First-principles data

r²SCAN+D3(BJ) run on monoclinic GaAlNP (#6) finished: density of states within about 0.4 eV of the Fermi level = 0.048 states/eV per atom
PBE+D3(BJ) run on trigonal V2S3Te (#156) finished: density of states within about 0.4 eV of the Fermi level = 0.596 states/eV per atom, spin polarisation near the Fermi level = -27.17 %, largest spin moment on one atom = 0.747 μB
PBE run on GeScBiSe2Te2 (Pmm2) (remark: doubtful) finished: density of states within about 0.4 eV of the Fermi level = 0.129 states/eV per atom
PBEsol run on rock-salt ThN (Fm-3m), Br substituting for N, 1 in 16 finished: density of states within about 0.4 eV of the Fermi level = 0.425 states/eV per atom
vdW-DF-C09 run on tetragonal In2AsN (#123) (remark: doubtful) finished: density of states within about 0.4 eV of the Fermi level = 0.391 states/eV per atom
r2SCAN run on trigonal Pt2Ga3 (#164), neutral Ga vacancy defect (Vac_{Ga}) (11-fold site), supercell size: 30 atoms finished: density of states within about 0.4 eV of the Fermi level = 0.244 states/eV per atom
revPBE run on HfTi5N6 (P2/m), W substituting for Ti (site 3 of 3), 20% W finished: density of states within about 0.4 eV of the Fermi level = 0.390 states/eV per atom
GFN1-xTB (tight binding) run on NbW3Se8 (Pmm2) finished: density of states within about 0.4 eV of the Fermi level = 0.417 states/eV per atom
r2SCAN run on monoclinic YTh3P8 (#6) finished: density of states within about 0.4 eV of the Fermi level = 0.365 states/eV per atom
PBE run on hexagonal Cr4GaAlC2 (#187), P substitutional on C (P_{C}), x_P = 12.5% (remark: doubtful) finished: density of states within about 0.4 eV of the Fermi level = 0.850 states/eV per atom, spin polarisation near the Fermi level = -0.80 %, net spin moment of the cell = 0.252 μB, largest spin moment on one atom = 1.285 μB
PBEsol run on Sc3BIn (R-3m), C substituting for B, 1 in 7 (remark: doubtful) finished: density of states within about 0.4 eV of the Fermi level = 0.764 states/eV per atom
rev-vdW-DF2 run on trigonal Sn2GeSi (#156), neutral Ge vacancy defect (Vac_{Ge}) (next to 4 Si), supercell size: 32 atoms finished: density of states within about 0.4 eV of the Fermi level = 0.241 states/eV per atom
LDA run on tetragonal HgBa2CuO4 (#123), Ag substitutional on Cu (Ag_{Cu}), 1-in-4 replacement finished: density of states within about 0.4 eV of the Fermi level = 0.113 states/eV per atom
PBEsol run on TaV2S6, nanosheet finished: density of states within about 0.4 eV of the Fermi level = 0.619 states/eV per atom, spin polarisation near the Fermi level = -3.86 %, largest spin moment on one atom = 0.496 μB
PBE run on monoclinic TiAu4 (#12) (remark: doubtful) finished: density of states within about 0.4 eV of the Fermi level = 0.523 states/eV per atom
r2SCAN run on cubic ThAl2 (#227), Ge substitutional on Al (Ge_{Al}), 1-in-16 replacement finished: density of states within about 0.4 eV of the Fermi level = 0.723 states/eV per atom
LDA run on orthorhombic PtSi (Pnma), under -2% of biaxial strain in the (001) plane finished: density of states within about 0.4 eV of the Fermi level = 0.243 states/eV per atom
PBEsol run on cubic MnZn (#221) finished: density of states within about 0.4 eV of the Fermi level = 0.584 states/eV per atom, spin polarisation near the Fermi level = -41.93 %, largest spin moment on one atom = 2.766 μB [measured: Mn0.50Zn0.50 (alloy, β1, CsCl type, Pm-3m): ordered moment = 3.4 μB (for Mn, canted, total Mn moment, neutron diffraction)]
LAK run on trigonal HfZrN2 (#164), neutral N vacancy defect (Vac_{N}) (next to 3 Hf and 3 Zr), supercell size: 32 atoms finished: density of states within about 0.4 eV of the Fermi level = 0.290 states/eV per atom
PBEsol run on WMo3 (P4/mmm), under +1.5% of biaxial strain in the (001) plane finished: density of states within about 0.4 eV of the Fermi level = 0.601 states/eV per atom
PBEsol run on hexagonal Ti2CS (#194), Co substitutional on Ti (Co_{Ti}), 1-in-16 replacement finished: density of states within about 0.4 eV of the Fermi level = 0.369 states/eV per atom, spin polarisation near the Fermi level = -6.13 %, net spin moment of the cell = 1.356 μB, largest spin moment on one atom = 0.977 μB
r2SCAN run on trigonal MoWN2 (#156) finished: density of states within about 0.4 eV of the Fermi level = 0.361 states/eV per atom
PBEsol run on hexagonal ZrN (#194), Hf substitutional on Zr (Hf_{Zr}), x_Hf = 25% finished: density of states within about 0.4 eV of the Fermi level = 0.277 states/eV per atom
r²SCAN+rVV10 run on rhombohedral Ni4AuCuSn2 (#166), Co substitutional on Ni (Co_{Ni}) (next to 3 Au, 1 Cu, 6 Ni and 4 Sn), x_Co = 25% finished: density of states within about 0.4 eV of the Fermi level = 0.692 states/eV per atom